Relaxed structures from a DFT study of these cases:
- a 2-atom Zn cluster on Ti(0001)
- a single Zn adatom on Ti(0001)
- a 3-atom Zn cluster on Ti(0001)
- a 4-atom Zn cluster on Ti(0001)
- a 5-atom Zn cluster on Ti(0001)
- a 6-atom Zn cluster on Ti(0001)

They can include metastable forms and reference structures, such as a clean host or a free molecule. Learned potentials proposed many of the starting structures, and made any amorphous part.

A slab (Ti64Zn4, net moment 7.4 μB), relaxed in RPBE with the first 32 atoms held:
68
Lattice="11.8676 0 0 5.9338 10.2777 0 0 0 25.7376" pbc="T T F"
Ti 0 0 2.027
Ti 2.967 0 2.027
Ti 5.934 0 2.027
Ti 8.9 0 2.027
Ti 1.483 2.569 2.027
Ti 4.451 2.569 2.027
Ti 7.418 2.569 2.027
Ti 10.384 2.569 2.027
Ti 2.967 5.139 2.027
Ti 5.934 5.139 2.027
Ti 8.9 5.139 2.027
Ti 11.867 5.139 2.027
Ti 4.451 7.708 2.027
Ti 7.418 7.708 2.027
Ti 10.384 7.708 2.027
Ti 13.351 7.708 2.027
Ti 2.967 1.713 4.37
Ti 5.934 1.713 4.37
Ti 8.9 1.713 4.37
Ti 11.867 1.713 4.37
Ti 4.451 4.282 4.37
Ti 7.418 4.282 4.37
Ti 10.384 4.282 4.37
Ti 13.351 4.282 4.37
Ti 5.934 6.852 4.37
Ti 8.9 6.852 4.37
Ti 11.867 6.852 4.37
Ti 14.835 6.852 4.37
Ti 7.418 9.421 4.37
Ti 10.384 9.421 4.37
Ti 13.351 9.421 4.37
Ti 16.318 9.421 4.37
Ti 5.928 0.002 6.747
Ti 7.411 2.572 6.748
Ti 2.987 0.028 6.809
Ti 11.834 0.026 6.814
Ti 4.407 2.592 6.832
Ti 10.429 2.598 6.828
Ti 5.918 5.106 6.81
Ti 8.91 5.097 6.812
Ti 7.413 7.706 6.807
Ti 10.423 7.717 6.811
Ti 13.347 7.653 6.827
Ti 16.278 7.721 6.814
Ti 14.842 10.272 6.751
Ti 1.484 2.531 6.852
Ti 2.997 5.155 6.852
Ti 11.832 5.158 6.855
Ti 5.931 1.712 8.987
Ti 8.906 1.721 8.972
Ti 7.413 4.272 8.999
Ti 13.348 4.281 9.015
Ti 5.921 6.848 8.989
Ti 8.907 6.846 8.986
Ti 7.412 9.43 8.988
Ti 10.388 9.426 8.996
Ti 13.343 9.41 8.972
Ti 16.306 9.426 9.013
Ti 2.983 1.7 9.093
Ti 11.849 1.703 9.091
Ti 4.467 4.272 9.091
Ti 10.359 4.272 9.096
Ti 11.862 6.877 9.096
Ti 14.832 6.871 9.089
Zn 14.852 10.267 11.147
Zn 7.475 2.645 11.156
Zn 11.817 10.185 11.156
Zn 7.359 0.879 13.128

A slab (Ti64Zn5, net moment 11.6 μB), relaxed in PBEsol with the first 32 atoms held:
69
Lattice="11.6044 0 0 5.8022 10.0497 0 0 0 25.1666" pbc="T T F"
Ti 0 0 1.982
Ti 2.901 0 1.982
Ti 5.802 0 1.982
Ti 8.703 0 1.982
Ti 1.45 2.512 1.982
Ti 4.352 2.512 1.982
Ti 7.253 2.512 1.982
Ti 10.154 2.512 1.982
Ti 2.901 5.025 1.982
Ti 5.802 5.025 1.982
Ti 8.703 5.025 1.982
Ti 11.604 5.025 1.982
Ti 4.352 7.537 1.982
Ti 7.253 7.537 1.982
Ti 10.154 7.537 1.982
Ti 13.055 7.537 1.982
Ti 2.901 1.675 4.273
Ti 5.802 1.675 4.273
Ti 8.703 1.675 4.273
Ti 11.604 1.675 4.273
Ti 4.352 4.187 4.273
Ti 7.253 4.187 4.273
Ti 10.154 4.187 4.273
Ti 13.055 4.187 4.273
Ti 5.802 6.7 4.273
Ti 8.703 6.7 4.273
Ti 11.604 6.7 4.273
Ti 14.506 6.7 4.273
Ti 7.253 9.212 4.273
Ti 10.154 9.212 4.273
Ti 13.055 9.212 4.273
Ti 15.956 9.212 4.273
Ti 15.881 7.605 6.548
Ti 7.358 2.545 6.596
Ti 4.252 2.576 6.636
Ti 5.807 4.919 6.618
Ti 8.653 5.087 6.568
Ti 11.767 5.064 6.615
Ti 11.576 9.944 6.552
Ti 8.542 0.042 6.683
Ti 2.86 0.064 6.668
Ti 10.129 2.354 6.669
Ti 13.015 2.525 6.698
Ti 3.014 5.075 6.708
Ti 10.198 7.363 6.655
Ti 7.401 7.606 6.662
Ti 13.032 7.566 6.67
Ti 5.844 10.012 6.664
Ti 5.776 1.603 8.59
Ti 10.245 4.194 8.605
Ti 5.762 6.767 8.598
Ti 10.067 9.114 8.697
Ti 15.915 9.285 8.738
Ti 7.385 4.174 8.834
Ti 13.143 4.178 8.845
Ti 14.531 6.768 8.836
Ti 2.967 1.64 8.922
Ti 11.631 1.667 8.879
Ti 11.62 6.647 8.915
Ti 7.224 9.185 8.943
Ti 12.947 9.224 8.923
Ti 8.676 1.727 8.99
Ti 4.466 4.167 8.959
Ti 8.678 6.606 8.96
Zn 5.243 0.454 10.749
Zn 6.468 2.794 10.809
Zn 8.878 4.246 10.839
Zn 6.457 5.553 10.807
Zn 4.773 7.588 10.759

A slab (Ti64Zn5, net moment 11.7 μB), relaxed in PBEsol with the first 32 atoms held:
69
Lattice="11.6044 0 0 5.8022 10.0497 0 0 0 25.1666" pbc="T T F"
Ti 0 0 1.982
Ti 2.901 0 1.982
Ti 5.802 0 1.982
Ti 8.703 0 1.982
Ti 1.45 2.512 1.982
Ti 4.352 2.512 1.982
Ti 7.253 2.512 1.982
Ti 10.154 2.512 1.982
Ti 2.901 5.025 1.982
Ti 5.802 5.025 1.982
Ti 8.703 5.025 1.982
Ti 11.604 5.025 1.982
Ti 4.352 7.537 1.982
Ti 7.253 7.537 1.982
Ti 10.154 7.537 1.982
Ti 13.055 7.537 1.982
Ti 2.901 1.675 4.273
Ti 5.802 1.675 4.273
Ti 8.703 1.675 4.273
Ti 11.604 1.675 4.273
Ti 4.352 4.187 4.273
Ti 7.253 4.187 4.273
Ti 10.154 4.187 4.273
Ti 13.055 4.187 4.273
Ti 5.802 6.7 4.273
Ti 8.703 6.7 4.273
Ti 11.604 6.7 4.273
Ti 14.506 6.7 4.273
Ti 7.253 9.212 4.273
Ti 10.154 9.212 4.273
Ti 13.055 9.212 4.273
Ti 15.956 9.212 4.273
Ti 12.955 2.55 6.548
Ti 8.78 5.11 6.549
Ti 5.72 0.018 6.568
Ti 7.274 2.413 6.6
Ti 4.444 2.566 6.617
Ti 5.696 5.088 6.637
Ti 13.097 7.387 6.616
Ti 8.822 0.11 6.671
Ti 10.034 2.641 6.681
Ti 2.91 4.907 6.709
Ti 11.57 5.042 6.674
Ti 7.171 7.545 6.671
Ti 10.322 7.593 6.663
Ti 15.922 7.574 6.697
Ti 8.709 9.896 6.655
Ti 5.846 10.04 6.659
Ti 2.819 1.682 8.596
Ti 7.304 4.259 8.593
Ti 13.089 9.138 8.606
Ti 11.513 1.68 8.734
Ti 8.737 6.826 8.7
Ti 5.878 1.572 8.832
Ti 13.008 4.134 8.842
Ti 14.552 6.635 8.842
Ti 10.09 4.283 8.92
Ti 5.854 6.669 8.924
Ti 11.656 6.721 8.92
Ti 15.973 9.202 8.879
Ti 7.256 9.262 8.935
Ti 8.645 1.685 8.993
Ti 4.427 4.105 8.956
Ti 10.21 9.291 8.957
Zn 6.538 0.238 10.841
Zn 4.217 1.704 10.804
Zn 1.605 2.105 10.758
Zn 6.612 3.057 10.807
Zn 8.056 5.267 10.757

A slab (Ti64Zn5, net moment 13.6 μB), relaxed in PBEsol with the first 32 atoms held:
69
Lattice="11.6044 0 0 5.8022 10.0497 0 0 0 25.1666" pbc="T T F"
Ti 0 0 1.982
Ti 2.901 0 1.982
Ti 5.802 0 1.982
Ti 8.703 0 1.982
Ti 1.45 2.512 1.982
Ti 4.352 2.512 1.982
Ti 7.253 2.512 1.982
Ti 10.154 2.512 1.982
Ti 2.901 5.025 1.982
Ti 5.802 5.025 1.982
Ti 8.703 5.025 1.982
Ti 11.604 5.025 1.982
Ti 4.352 7.537 1.982
Ti 7.253 7.537 1.982
Ti 10.154 7.537 1.982
Ti 13.055 7.537 1.982
Ti 2.901 1.675 4.273
Ti 5.802 1.675 4.273
Ti 8.703 1.675 4.273
Ti 11.604 1.675 4.273
Ti 4.352 4.187 4.273
Ti 7.253 4.187 4.273
Ti 10.154 4.187 4.273
Ti 13.055 4.187 4.273
Ti 5.802 6.7 4.273
Ti 8.703 6.7 4.273
Ti 11.604 6.7 4.273
Ti 14.506 6.7 4.273
Ti 7.253 9.212 4.273
Ti 10.154 9.212 4.273
Ti 13.055 9.212 4.273
Ti 15.956 9.212 4.273
Ti 8.853 5.113 6.533
Ti 0.026 0.011 6.629
Ti 7.261 2.392 6.589
Ti 4.455 2.571 6.614
Ti 10.039 2.571 6.645
Ti 12.959 2.581 6.591
Ti 5.703 5.093 6.588
Ti 7.244 7.414 6.648
Ti 8.711 9.931 6.593
Ti 5.718 0.031 6.675
Ti 8.779 0.058 6.72
Ti 2.883 4.939 6.675
Ti 11.697 5.066 6.683
Ti 4.434 7.571 6.721
Ti 10.238 7.598 6.683
Ti 13.105 7.566 6.656
Ti 7.347 4.243 8.524
Ti 2.812 1.624 8.601
Ti 11.524 1.656 8.755
Ti 10.207 4.236 8.809
Ti 8.773 6.724 8.808
Ti 14.534 6.671 8.785
Ti 7.198 9.156 8.766
Ti 13.045 9.253 8.781
Ti 5.806 1.711 8.904
Ti 13.096 4.083 8.934
Ti 4.381 4.174 8.896
Ti 11.665 6.735 8.856
Ti 15.983 9.227 8.886
Ti 10.087 9.302 8.931
Ti 8.638 1.776 8.951
Ti 5.855 6.594 8.95
Zn 1.661 0.983 10.756
Zn 3.938 2.285 10.819
Zn 6.171 3.583 10.809
Zn 8.471 4.892 10.772
Zn 7.294 4.226 12.919

A slab (Ti64Zn5, net moment 11.4 μB), relaxed in PBEsol with the first 32 atoms held:
69
Lattice="11.6044 0 0 5.8022 10.0497 0 0 0 25.1666" pbc="T T F"
Ti 0 0 1.982
Ti 2.901 0 1.982
Ti 5.802 0 1.982
Ti 8.703 0 1.982
Ti 1.45 2.512 1.982
Ti 4.352 2.512 1.982
Ti 7.253 2.512 1.982
Ti 10.154 2.512 1.982
Ti 2.901 5.025 1.982
Ti 5.802 5.025 1.982
Ti 8.703 5.025 1.982
Ti 11.604 5.025 1.982
Ti 4.352 7.537 1.982
Ti 7.253 7.537 1.982
Ti 10.154 7.537 1.982
Ti 13.055 7.537 1.982
Ti 2.901 1.675 4.273
Ti 5.802 1.675 4.273
Ti 8.703 1.675 4.273
Ti 11.604 1.675 4.273
Ti 4.352 4.187 4.273
Ti 7.253 4.187 4.273
Ti 10.154 4.187 4.273
Ti 13.055 4.187 4.273
Ti 5.802 6.7 4.273
Ti 8.703 6.7 4.273
Ti 11.604 6.7 4.273
Ti 14.506 6.7 4.273
Ti 7.253 9.212 4.273
Ti 10.154 9.212 4.273
Ti 13.055 9.212 4.273
Ti 15.956 9.212 4.273
Ti 1.442 2.441 6.644
Ti 7.283 2.525 6.565
Ti 10.191 2.522 6.607
Ti 8.714 5.04 6.601
Ti 2.988 5.092 6.647
Ti 11.597 5.058 6.591
Ti 10.187 7.496 6.642
Ti 11.625 10.02 6.601
Ti 14.513 10.023 6.638
Ti 2.925 0.044 6.656
Ti 11.535 0.003 6.669
Ti 4.277 2.567 6.677
Ti 5.781 5.002 6.651
Ti 7.29 7.516 6.686
Ti 13.06 7.469 6.665
Ti 15.945 7.597 6.685
Ti 5.793 1.693 8.723
Ti 13.084 4.204 8.697
Ti 8.691 1.654 8.771
Ti 7.245 4.191 8.753
Ti 10.2 4.183 8.819
Ti 5.782 6.703 8.83
Ti 7.242 9.244 8.791
Ti 10.136 9.199 8.772
Ti 13.045 9.183 8.794
Ti 2.901 1.663 8.916
Ti 11.594 1.706 8.865
Ti 4.362 4.193 8.92
Ti 8.726 6.661 8.851
Ti 11.613 6.671 8.89
Ti 14.531 6.706 8.899
Ti 15.944 9.232 8.91
Zn 5.715 0.176 10.793
Zn 7.114 2.535 10.843
Zn 9.948 2.501 10.92
Zn 11.601 4.703 10.866
Zn 8.668 4.815 10.894

A slab (Ti64Zn5, net moment 8.8 μB), relaxed in r2SCAN+rVV10 with the first 32 atoms held:
69
Lattice="11.712 0 0 5.856 10.1429 0 0 0 25.4" pbc="T T F"
Ti 0 0 2
Ti 2.928 0 2
Ti 5.856 0 2
Ti 8.784 0 2
Ti 1.464 2.535 2
Ti 4.392 2.535 2
Ti 7.32 2.535 2
Ti 10.248 2.535 2
Ti 2.928 5.072 2
Ti 5.856 5.072 2
Ti 8.784 5.072 2
Ti 11.712 5.072 2
Ti 4.392 7.607 2
Ti 7.32 7.607 2
Ti 10.248 7.607 2
Ti 13.176 7.607 2
Ti 2.928 1.691 4.313
Ti 5.856 1.691 4.313
Ti 8.784 1.691 4.313
Ti 11.712 1.691 4.313
Ti 4.392 4.226 4.313
Ti 7.32 4.226 4.313
Ti 10.248 4.226 4.313
Ti 13.176 4.226 4.313
Ti 5.856 6.762 4.313
Ti 8.784 6.762 4.313
Ti 11.712 6.762 4.313
Ti 14.64 6.762 4.313
Ti 7.32 9.297 4.313
Ti 10.248 9.297 4.313
Ti 13.176 9.297 4.313
Ti 16.104 9.297 4.313
Ti 4.3 2.604 6.749
Ti 7.416 2.567 6.696
Ti 5.857 4.968 6.697
Ti 8.751 5.127 6.682
Ti 11.814 5.081 6.728
Ti 16.043 7.676 6.67
Ti 11.667 10.055 6.676
Ti 2.899 0.039 6.783
Ti 8.65 0.062 6.808
Ti 10.197 2.42 6.781
Ti 13.153 2.547 6.801
Ti 3.029 5.143 6.833
Ti 10.258 7.49 6.786
Ti 7.442 7.639 6.758
Ti 13.186 7.612 6.803
Ti 5.88 10.106 6.76
Ti 5.843 1.648 8.722
Ti 5.819 6.8 8.722
Ti 10.312 4.232 8.799
Ti 7.407 4.218 8.916
Ti 10.162 9.2 8.902
Ti 16.043 9.389 8.902
Ti 11.727 1.682 8.981
Ti 13.284 4.233 8.977
Ti 11.73 6.721 9.016
Ti 14.69 6.841 9.04
Ti 13.065 9.304 9.045
Ti 2.989 1.649 9.067
Ti 4.513 4.215 9.11
Ti 8.731 6.675 9.122
Ti 7.249 9.258 9.069
Ti 8.719 1.745 9.167
Zn 5.409 0.531 10.894
Zn 6.501 5.592 10.95
Zn 5.046 7.71 10.897
Zn 6.49 2.893 10.954
Zn 8.791 4.276 10.999

A slab (Ti64Zn5, net moment 10.2 μB), relaxed in RPBE with the first 32 atoms held:
69
Lattice="11.8676 0 0 5.9338 10.2777 0 0 0 25.7376" pbc="T T F"
Ti 0 0 2.027
Ti 2.967 0 2.027
Ti 5.934 0 2.027
Ti 8.9 0 2.027
Ti 1.483 2.569 2.027
Ti 4.451 2.569 2.027
Ti 7.418 2.569 2.027
Ti 10.384 2.569 2.027
Ti 2.967 5.139 2.027
Ti 5.934 5.139 2.027
Ti 8.9 5.139 2.027
Ti 11.867 5.139 2.027
Ti 4.451 7.708 2.027
Ti 7.418 7.708 2.027
Ti 10.384 7.708 2.027
Ti 13.351 7.708 2.027
Ti 2.967 1.713 4.37
Ti 5.934 1.713 4.37
Ti 8.9 1.713 4.37
Ti 11.867 1.713 4.37
Ti 4.451 4.282 4.37
Ti 7.418 4.282 4.37
Ti 10.384 4.282 4.37
Ti 13.351 4.282 4.37
Ti 5.934 6.852 4.37
Ti 8.9 6.852 4.37
Ti 11.867 6.852 4.37
Ti 14.835 6.852 4.37
Ti 7.418 9.421 4.37
Ti 10.384 9.421 4.37
Ti 13.351 9.421 4.37
Ti 16.318 9.421 4.37
Ti 16.258 7.762 6.739
Ti 11.855 10.206 6.745
Ti 2.94 0.035 6.84
Ti 8.803 0.051 6.844
Ti 10.349 2.461 6.819
Ti 4.387 2.614 6.819
Ti 7.497 2.596 6.787
Ti 13.336 2.581 6.85
Ti 5.934 5.055 6.797
Ti 8.854 5.188 6.752
Ti 11.982 5.17 6.8
Ti 10.401 7.591 6.83
Ti 7.52 7.744 6.824
Ti 13.335 7.716 6.817
Ti 5.964 10.249 6.822
Ti 3.055 5.168 6.872
Ti 5.932 1.663 8.874
Ti 10.43 4.288 8.856
Ti 5.899 6.886 8.867
Ti 11.878 1.721 9.045
Ti 14.833 6.897 9.035
Ti 10.333 9.352 8.965
Ti 16.293 9.476 8.978
Ti 3.004 1.689 9.105
Ti 7.502 4.286 9.087
Ti 13.419 4.276 9.052
Ti 8.884 6.779 9.131
Ti 11.881 6.834 9.119
Ti 7.374 9.399 9.106
Ti 13.31 9.399 9.085
Ti 8.876 1.771 9.176
Ti 4.545 4.265 9.159
Zn 5.712 0.291 11.074
Zn 4.754 7.708 11.072
Zn 6.683 2.845 11.163
Zn 9.071 4.46 11.155
Zn 6.536 5.658 11.162

A slab (Ti64Zn5, net moment 7.5 μB), relaxed in r2SCAN+rVV10 with the first 32 atoms held:
69
Lattice="11.712 0 0 5.856 10.1429 0 0 0 25.4" pbc="T T F"
Ti 0 0 2
Ti 2.928 0 2
Ti 5.856 0 2
Ti 8.784 0 2
Ti 1.464 2.535 2
Ti 4.392 2.535 2
Ti 7.32 2.535 2
Ti 10.248 2.535 2
Ti 2.928 5.072 2
Ti 5.856 5.072 2
Ti 8.784 5.072 2
Ti 11.712 5.072 2
Ti 4.392 7.607 2
Ti 7.32 7.607 2
Ti 10.248 7.607 2
Ti 13.176 7.607 2
Ti 2.928 1.691 4.313
Ti 5.856 1.691 4.313
Ti 8.784 1.691 4.313
Ti 11.712 1.691 4.313
Ti 4.392 4.226 4.313
Ti 7.32 4.226 4.313
Ti 10.248 4.226 4.313
Ti 13.176 4.226 4.313
Ti 5.856 6.762 4.313
Ti 8.784 6.762 4.313
Ti 11.712 6.762 4.313
Ti 14.64 6.762 4.313
Ti 7.32 9.297 4.313
Ti 10.248 9.297 4.313
Ti 13.176 9.297 4.313
Ti 16.104 9.297 4.313
Ti 8.906 5.142 6.646
Ti 0.018 0.01 6.744
Ti 7.315 2.429 6.695
Ti 4.482 2.587 6.71
Ti 13.084 2.589 6.71
Ti 5.762 5.121 6.694
Ti 8.783 10.037 6.71
Ti 5.77 0.021 6.795
Ti 8.817 0.053 6.817
Ti 10.152 2.574 6.78
Ti 2.902 4.987 6.795
Ti 11.787 5.102 6.8
Ti 7.305 7.506 6.781
Ti 4.453 7.609 6.817
Ti 13.224 7.635 6.766
Ti 10.312 7.657 6.8
Ti 7.399 4.272 8.65
Ti 2.855 1.648 8.729
Ti 11.639 1.663 8.942
Ti 14.655 6.714 8.949
Ti 7.259 9.249 8.945
Ti 13.143 9.335 8.948
Ti 5.872 1.747 9.029
Ti 4.449 4.213 9.026
Ti 10.295 4.275 8.959
Ti 8.85 6.778 8.96
Ti 11.753 6.785 9.003
Ti 16.104 9.297 8.993
Ti 8.722 1.807 9.098
Ti 13.207 4.121 9.097
Ti 5.925 6.65 9.099
Ti 10.173 9.378 9.097
Zn 1.828 1.06 10.906
Zn 6.252 3.616 10.934
Zn 8.526 4.921 10.894
Zn 4.03 2.332 10.958
Zn 7.383 4.267 13.03

A slab (Ti64Zn5, net moment 8.4 μB), relaxed in RPBE with the first 32 atoms held:
69
Lattice="11.8676 0 0 5.9338 10.2777 0 0 0 25.7376" pbc="T T F"
Ti 0 0 2.027
Ti 2.967 0 2.027
Ti 5.934 0 2.027
Ti 8.9 0 2.027
Ti 1.483 2.569 2.027
Ti 4.451 2.569 2.027
Ti 7.418 2.569 2.027
Ti 10.384 2.569 2.027
Ti 2.967 5.139 2.027
Ti 5.934 5.139 2.027
Ti 8.9 5.139 2.027
Ti 11.867 5.139 2.027
Ti 4.451 7.708 2.027
Ti 7.418 7.708 2.027
Ti 10.384 7.708 2.027
Ti 13.351 7.708 2.027
Ti 2.967 1.713 4.37
Ti 5.934 1.713 4.37
Ti 8.9 1.713 4.37
Ti 11.867 1.713 4.37
Ti 4.451 4.282 4.37
Ti 7.418 4.282 4.37
Ti 10.384 4.282 4.37
Ti 13.351 4.282 4.37
Ti 5.934 6.852 4.37
Ti 8.9 6.852 4.37
Ti 11.867 6.852 4.37
Ti 14.835 6.852 4.37
Ti 7.418 9.421 4.37
Ti 10.384 9.421 4.37
Ti 13.351 9.421 4.37
Ti 16.318 9.421 4.37
Ti 9.017 5.206 6.71
Ti 0.019 0.011 6.801
Ti 5.864 0.029 6.848
Ti 7.421 2.475 6.773
Ti 4.537 2.619 6.791
Ti 10.295 2.601 6.821
Ti 13.273 2.624 6.77
Ti 2.957 5.064 6.847
Ti 5.855 5.19 6.772
Ti 11.937 5.165 6.844
Ti 7.4 7.616 6.823
Ti 13.383 7.727 6.835
Ti 10.441 7.755 6.844
Ti 8.908 10.183 6.769
Ti 8.939 0.046 6.869
Ti 4.51 7.718 6.869
Ti 2.89 1.669 8.848
Ti 7.493 4.326 8.789
Ti 11.816 1.692 8.991
Ti 10.419 4.32 9.017
Ti 14.854 6.819 9.013
Ti 8.951 6.862 9.017
Ti 7.374 9.386 8.992
Ti 13.333 9.455 9.013
Ti 5.943 1.761 9.122
Ti 8.85 1.792 9.14
Ti 13.381 4.207 9.123
Ti 4.495 4.267 9.117
Ti 5.976 6.766 9.142
Ti 11.893 6.866 9.072
Ti 16.33 9.428 9.058
Ti 10.334 9.485 9.122
Zn 1.736 1.004 11.083
Zn 4.048 2.347 11.138
Zn 6.338 3.677 11.13
Zn 8.716 5.03 11.073
Zn 7.511 4.362 13.381

A slab (Ti64Zn6, net moment 10.8 μB), relaxed in PBEsol with the first 32 atoms held:
70
Lattice="11.6044 0 0 5.8022 10.0497 0 0 0 25.1666" pbc="T T F"
Ti 0 0 1.982
Ti 2.901 0 1.982
Ti 5.802 0 1.982
Ti 8.703 0 1.982
Ti 1.45 2.512 1.982
Ti 4.352 2.512 1.982
Ti 7.253 2.512 1.982
Ti 10.154 2.512 1.982
Ti 2.901 5.025 1.982
Ti 5.802 5.025 1.982
Ti 8.703 5.025 1.982
Ti 11.604 5.025 1.982
Ti 4.352 7.537 1.982
Ti 7.253 7.537 1.982
Ti 10.154 7.537 1.982
Ti 13.055 7.537 1.982
Ti 2.901 1.675 4.273
Ti 5.802 1.675 4.273
Ti 8.703 1.675 4.273
Ti 11.604 1.675 4.273
Ti 4.352 4.187 4.273
Ti 7.253 4.187 4.273
Ti 10.154 4.187 4.273
Ti 13.055 4.187 4.273
Ti 5.802 6.7 4.273
Ti 8.703 6.7 4.273
Ti 11.604 6.7 4.273
Ti 14.506 6.7 4.273
Ti 7.253 9.212 4.273
Ti 10.154 9.212 4.273
Ti 13.055 9.212 4.273
Ti 15.956 9.212 4.273
Ti 3.019 0.024 6.555
Ti 11.539 0.065 6.587
Ti 7.175 2.603 6.556
Ti 2.863 4.911 6.556
Ti 4.439 7.562 6.587
Ti 14.482 9.961 6.587
Ti 5.924 0.124 6.675
Ti 1.496 2.345 6.674
Ti 4.353 2.514 6.684
Ti 10.299 2.579 6.668
Ti 8.753 5.011 6.672
Ti 5.634 5.069 6.675
Ti 11.594 5.076 6.671
Ti 7.237 7.38 6.667
Ti 10.114 7.505 6.672
Ti 12.924 7.63 6.668
Ti 8.666 1.754 8.604
Ti 14.456 6.629 8.602
Ti 7.342 9.209 8.602
Ti 12.976 4.1 8.727
Ti 7.217 4.3 8.73
Ti 10.272 9.192 8.73
Ti 15.958 9.214 8.779
Ti 2.949 1.578 8.903
Ti 5.868 1.768 8.903
Ti 4.242 4.201 8.902
Ti 10.099 4.175 8.95
Ti 8.72 6.757 8.947
Ti 11.572 1.594 8.983
Ti 11.646 6.659 8.952
Ti 5.75 6.772 8.982
Ti 13.145 9.225 8.982
Zn 9.379 0.537 10.808
Zn 7.866 2.704 10.774
Zn 14.028 5.465 10.773
Zn 15.158 7.852 10.807
Zn 5.931 9.197 10.808
Zn 8.564 9.435 10.774

A slab (Ti64Zn6, net moment 11.5 μB), relaxed in PBEsol with the first 32 atoms held:
70
Lattice="11.6044 0 0 5.8022 10.0497 0 0 0 25.1666" pbc="T T F"
Ti 0 0 1.982
Ti 2.901 0 1.982
Ti 5.802 0 1.982
Ti 8.703 0 1.982
Ti 1.45 2.512 1.982
Ti 4.352 2.512 1.982
Ti 7.253 2.512 1.982
Ti 10.154 2.512 1.982
Ti 2.901 5.025 1.982
Ti 5.802 5.025 1.982
Ti 8.703 5.025 1.982
Ti 11.604 5.025 1.982
Ti 4.352 7.537 1.982
Ti 7.253 7.537 1.982
Ti 10.154 7.537 1.982
Ti 13.055 7.537 1.982
Ti 2.901 1.675 4.273
Ti 5.802 1.675 4.273
Ti 8.703 1.675 4.273
Ti 11.604 1.675 4.273
Ti 4.352 4.187 4.273
Ti 7.253 4.187 4.273
Ti 10.154 4.187 4.273
Ti 13.055 4.187 4.273
Ti 5.802 6.7 4.273
Ti 8.703 6.7 4.273
Ti 11.604 6.7 4.273
Ti 14.506 6.7 4.273
Ti 7.253 9.212 4.273
Ti 10.154 9.212 4.273
Ti 13.055 9.212 4.273
Ti 15.956 9.212 4.273
Ti 7.33 7.493 6.532
Ti 2.961 0.045 6.621
Ti 1.466 2.466 6.647
Ti 10.176 2.569 6.604
Ti 2.948 5.034 6.646
Ti 5.794 4.954 6.62
Ti 13.017 7.494 6.604
Ti 15.942 7.585 6.602
Ti 14.539 10.029 6.617
Ti 17.358 10.04 6.604
Ti 5.763 0.054 6.653
Ti 4.292 2.545 6.711
Ti 7.183 2.528 6.654
Ti 8.684 4.959 6.727
Ti 10.2 7.588 6.724
Ti 11.55 5.057 6.783
Ti 8.681 1.7 8.722
Ti 5.862 6.678 8.669
Ti 7.303 9.172 8.668
Ti 13.026 9.22 8.727
Ti 11.575 1.661 8.786
Ti 13.112 4.154 8.843
Ti 8.714 6.696 8.803
Ti 14.505 6.73 8.782
Ti 2.839 1.632 8.904
Ti 5.768 1.696 8.864
Ti 10.139 4.091 8.943
Ti 7.208 4.197 8.927
Ti 4.36 4.26 8.901
Ti 11.681 6.762 8.942
Ti 10.129 9.248 8.924
Ti 15.934 9.224 8.887
Zn 7.075 7.639 10.833
Zn 1.068 0.343 10.912
Zn 10.057 1.017 10.898
Zn 4.589 6.429 10.911
Zn 14.302 8.351 10.9
Zn 5.083 8.784 11.831

A slab (Ti64Zn6, net moment 9.4 μB), relaxed in r2SCAN+rVV10 with the first 32 atoms held:
70
Lattice="11.712 0 0 5.856 10.1429 0 0 0 25.4" pbc="T T F"
Ti 0 0 2
Ti 2.928 0 2
Ti 5.856 0 2
Ti 8.784 0 2
Ti 1.464 2.535 2
Ti 4.392 2.535 2
Ti 7.32 2.535 2
Ti 10.248 2.535 2
Ti 2.928 5.072 2
Ti 5.856 5.072 2
Ti 8.784 5.072 2
Ti 11.712 5.072 2
Ti 4.392 7.607 2
Ti 7.32 7.607 2
Ti 10.248 7.607 2
Ti 13.176 7.607 2
Ti 2.928 1.691 4.313
Ti 5.856 1.691 4.313
Ti 8.784 1.691 4.313
Ti 11.712 1.691 4.313
Ti 4.392 4.226 4.313
Ti 7.32 4.226 4.313
Ti 10.248 4.226 4.313
Ti 13.176 4.226 4.313
Ti 5.856 6.762 4.313
Ti 8.784 6.762 4.313
Ti 11.712 6.762 4.313
Ti 14.64 6.762 4.313
Ti 7.32 9.297 4.313
Ti 10.248 9.297 4.313
Ti 13.176 9.297 4.313
Ti 16.104 9.297 4.313
Ti 3.032 0.002 6.68
Ti 11.637 0.071 6.676
Ti 7.266 2.624 6.68
Ti 2.878 4.98 6.68
Ti 4.491 7.637 6.677
Ti 14.616 10.042 6.677
Ti 5.979 0.101 6.803
Ti 1.489 2.379 6.803
Ti 4.392 2.536 6.813
Ti 10.382 2.573 6.76
Ti 5.707 5.128 6.802
Ti 8.812 5.063 6.777
Ti 11.705 5.099 6.777
Ti 7.285 7.473 6.76
Ti 10.227 7.587 6.777
Ti 13.076 7.704 6.76
Ti 8.759 1.712 8.722
Ti 14.633 6.729 8.721
Ti 7.351 9.309 8.722
Ti 13.1 4.109 8.905
Ti 7.256 4.351 8.905
Ti 10.388 9.29 8.905
Ti 16.105 9.298 8.876
Ti 2.975 1.59 9.048
Ti 5.919 1.781 9.049
Ti 4.282 4.236 9.049
Ti 11.661 1.603 9.144
Ti 10.17 4.2 9.063
Ti 11.773 6.707 9.063
Ti 5.806 6.849 9.143
Ti 8.801 6.842 9.063
Ti 13.277 9.297 9.143
Zn 8.064 2.658 10.898
Zn 14.161 5.656 10.898
Zn 8.518 9.443 10.898
Zn 9.492 0.503 10.956
Zn 15.314 7.969 10.956
Zn 5.937 9.277 10.956
